DFT results

[rev-vdW-DF2] Ti2RuZn (space group P4/mmm): θD from the mean sound velocity = 435.0 K
[vdW-DF3-opt1] RhPt2Sn2 (space group P-3m1, trigonal), lattice parameters set to RhPt2Ga2 values: electronic DOS in a window of about ±0.2 eV centered on the Fermi energy = 0.614 states/eV per atom
[DFT-LDA] AgCuHgGeTe4 (space group I-4, tetragonal): lowest q = 0 optical phonon frequency ν_opt (minus sign if imaginary) = 30.58 cm⁻¹
[HSE06+D3(BJ)] Sb2AsS2 (space group C2/m, monoclinic): calculated energy gap = 0.35 eV
[PET-OMAD-S (machine-learned potential)] In4BiP3 (space group P-43m, cubic): E_form = -0.08 eV/atom
[DFT (PBEsol)] Ra2LaSbO6 (space group R-3), +1.5% uniaxial strain along [11-20]: cell volume per atom = 16.5 A^3/atom
[r2SCAN meta-GGA] Zn2InGa3O8 (space group R-3m) (remark: without LO-TO splitting): highest phonon wavenumber at q = 0 (without LO–TO splitting) = 675 cm⁻¹
[HSE06+D3(BJ)] Zr4SSe7 (space group P3m1, trigonal) (remark: doubtful: it includes the strain energy of another functional's geometry): E_form = -1.57 eV/atom
[PBEsol+D3(BJ)] Sr2IrH5 (space group I4mm, tetragonal), +2.4% uniaxial strain parallel to [001]: energy relative to the unstrained structure = 2.001 meV/atom, σ_uniaxial (tensile > 0) = 2.083 GPa
[MACE-MPA-0 (machine-learned potential)] Ni2Sn (space group P4/nmm, tetragonal): K0 = 130 GPa
[PET-OMat-S (machine-learned potential)] Sc2RuPd (space group Fm-3m, cubic): cell volume per atom = 17.2 A^3/atom
[r2SCAN meta-GGA] In2PbCl6 (space group R3, rhombohedral): calculated density = 4.118 g/cm3, mean nearest-neighbour (NN) spacing = 2.634 Å, lattice parameter a = 7.204 Å, cell length c = 17.48 Å, mean first-shell distance ⟨R⟩ for the Cl site = 2.770 Å
[HSE06 hybrid DFT] Th3P4-type trititanium tetranitride (space group I-43d, cubic): calculated energy gap = 1.06 eV [expt.: Ti3N4 (phase not stated): optical gap = 0.93 eV]
[GAM] In4PAsSb2 (space group R3m, rhombohedral): single-crystal elastic constant C44 = 20.13 GPa, Poisson's ratio (Hill) = 0.249, hardness (Vickers, empirical estimate) = 3.292 GPa, speed of sound (longitudinal, polycrystalline) = 3.607 km/s, isotropic aggregate VS = 2.084 km/s, θD from the mean sound velocity = 213.8 K
[WC] AuPd2In3 (space group P4/mmm, tetragonal): electronic DOS in a window of about ±0.2 eV centered on the Fermi energy = 0.308 states/eV per atom
[DFT (PBEsol)] CdSc4C2S (space group P-6m2, hexagonal): lowest q = 0 optical phonon frequency ν_opt (minus sign if imaginary) = 52.41 cm⁻¹, basal-plane ρe-ph at 300 K = 66.33 μΩ cm, e-ph coupling constant = 0.526, electron mean free path λ (300 K) = 2.877 nm
[r2SCAN meta-GGA] Ag2InBS4 (space group I-4): lowest q = 0 optical phonon frequency ν_opt (minus sign if imaginary) = 27.58 cm⁻¹, relative permittivity εr (electronic contribution, averaged over directions) = 6.830, zero-frequency electronic refractive index (directional average) = 2.613
[r2SCAN meta-GGA] ScIn2GaN4 (space group P3m1): lowest q = 0 optical phonon frequency ν_opt (minus sign if imaginary) = 67.12 cm⁻¹, lattice thermal conductivity (κxx + κyy + κzz)/3 at 300 K = 50.37 W m⁻¹ K⁻¹, κL (⊥ c, 300 K) = 58.73 W m⁻¹ K⁻¹, lattice thermal conductivity κL along c at 300 K = 33.65 W m⁻¹ K⁻¹, average κL at 300 K (isotopically pure) = 51.07 W m⁻¹ K⁻¹
[HSE06 hybrid DFT] BaCaAs2 (space group P-6m2, hexagonal), -2% uniaxial strain parallel to [1-100]: calculated smallest direct gap = 1.013 eV, energy relative to the unstrained structure = 2.384 meV/atom, σ_uniaxial (tensile > 0) = -1.194 GPa
[MACE-MPA-0 (machine-learned potential)] MnFe2Co3 (space group P4/mmm): K0 = 203 GPa
[HSE06 hybrid DFT] CaLaCoNi (space group Amm2, orthorhombic): calculated energy gap = 0.00 eV
[r2SCAN+rVV10] ottemannite Sn2S3 (space group Pnma): calculated smallest direct gap = 0.921 eV
[r2SCAN meta-GGA] L11 PtCu (space group R-3m), +3% biaxial strain in the (11-20) plane: lowest q = 0 optical phonon frequency ν_opt (minus sign if imaginary) = 93.75 cm⁻¹
[r2SCAN meta-GGA] Ba2ZrSnO6 (space group I4/m): cell volume per atom = 14.5 A^3/atom
[r2SCAN meta-GGA] TiRhAl2 (space group P-6m2): E_form = -0.56 eV/atom
[PET-OMAD-S (machine-learned potential)] antifluorite dipotassium selenide: arithmetic mean of the Voigt and Reuss shear moduli = 7.73 GPa, E_Hill = 19.98 GPa, single-crystal elastic constant C11 = 27.57 GPa, single-crystal elastic constant C12 = 10.27 GPa, single-crystal elastic constant C44 = 7.17 GPa, frequency of the highest optical mode at Γ in the computed cell = 143.3 cm⁻¹
[M06-2X] h-ScN (space group P63/mmc): calculated energy gap = 4.26 eV [expt.: ScN (Fm-3m): band gap = 0.9 eV]
[PET-OMAD-S (machine-learned potential)] SnGe2Si2 (space group R3m, rhombohedral) (remark: without LO-TO splitting): highest phonon wavenumber at q = 0 (without LO–TO splitting) = 379 cm⁻¹
[HSE06 hybrid DFT] Al2CrN3 (space group C2/m, monoclinic), lattice parameters set to Sc2CrN3 values: calculated energy gap = 2.30 eV
[HSE06 hybrid DFT] CdAg (space group R-3m) (remark: doubtful): average Fermi velocity = 14.41 10⁵ m/s
[PET-OMat-S+D3(BJ) (machine-learned potential)] zinc orthosilicate phase III, +1.5% [001]/[010] shear strain (remark: without LO-TO splitting): highest phonon wavenumber at q = 0 (without LO–TO splitting) = 992 cm⁻¹
[r2SCAN meta-GGA] CuPt4 (space group I4/m, tetragonal), (001) biaxial strain, ε∥ = +1.6%, ε⊥ = 0: lowest q = 0 optical phonon frequency ν_opt (minus sign if imaginary) = 90.19 cm⁻¹